Calculated properties

| crystal | case | method | remark | ω_harm (intensity-weighted mean) [cm^-1] | harmonic band position after H → D exchange [cm^-1] |
|---|---|---|---|---|---|
| amorphous SiO2 with 4.1 OH/nm² | band of the symmetric N-C stretch of CH3 bonded to N (2 modes per cell) at the reacting site before the step O-H* + O-Hf(C5H5)(NMe2)2* → (O)2Hf(C5H5)(NMe2)* + HNMe2 (earlier: HfCp(NMe2)3 binds at O-H and loses NMe2 as HNMe2), A_cell = 1.5 nm² | r2SCAN+rVV10 | such values missed their lab check in r2SCAN+rVV10; one small patch, and a learned potential made the glass | 943 | 821 |